Calculated properties

crystal & symmetry & case & theory & mean distance to the nearest neighbour [Å] & distance between the film's outermost nuclei [Å] & shortest distance between two atoms [Å] \\
\hline
CrMn$_2$Se$_3$(100) & Immm, #71 & 7.4 Å thick layer & PBEsol & 2.532 & 5.757 & 2.520 \\
stishovite (silica) & P4$_2$/mnm, #136 & (001) face, 12.1 Å thick layer & r2SCAN & 1.718 & 10.94 & 1.656 \\